DFT results

ordered In₀.₅Ga₀.₅P in Pca2₁, 2 + 2 superlattice by DFT-PBEsol → hole conductivity effective mass (directional harmonic mean) 0.164 mₑ
Pt2SeTe, sheet, two layers, parallel, Se over Te by DFT (LDA) → DOS near EF (about ±0.2 eV) 0.513 states/eV per atom
cobalt(II) chloride, 2D form, two layers, parallel, Cl over Cl by rev-vdW-DF2 → max. atomic spin moment ms 2.481 Bohr magnetons, binding energy per unit area between the two layers 0.160 J/m^2
Na₂Ag₂TeSe in P4/nmm, 2 + 2 superlattice by SevenNet-0 (machine-learned potential) → VRH shear modulus G 9.96 GPa, aggregate Young's modulus Y (VRH) 26.79 GPa, c11 46.25 GPa, c12 15.13 GPa, c13 22.44 GPa, c33 46.40 GPa
TaCuS₂ in P6₃mc by vdW-DF-cx → heat of formation -0.99 eV atom⁻¹
ordered GaSe₀.₅S₀.₅, 2D form, two layers, turned 180°, S over a hollow by DFT (LDA) → theoretical energy gap 1.47 eV
gallium(II) sulfide, 2D form, two layers, parallel, S over Ga by HSE06@PBE → ionization energy 6.47 eV
CdZnSSe in P3m1 by DFT-PBEsol → electron effective mass 0.10 mₑ
SnPbGe2P2As2 in Cm, 1 + 1 superlattice by PET-OMat-S (machine-learned potential) → VRH shear modulus G 20.83 GPa, aggregate Young's modulus Y (VRH) 54.39 GPa, Poisson's ratio from the Hill-averaged bulk and shear moduli 0.306, aggregate compressional wave velocity VP 3.442 km s⁻¹, S-wave velocity of the polycrystalline material 1.820 km s⁻¹, Debye temperature derived from elastic moduli 214.4 K
SrSeS in Cmme, 2 + 2 superlattice by DFT-r2SCAN → heat of formation -1.49 eV atom⁻¹
indium monotelluride, 2D form, two layers, parallel, Te over a hollow by PBE+D3(BJ) (remark: doubtful) → ionization energy 4.96 eV
tungsten disulfide, 2D form by HSE06@PBE (remark: doubtful: the step to a band edge, which was taken from another method's bands, may not hold here) → ionization energy 5.95 eV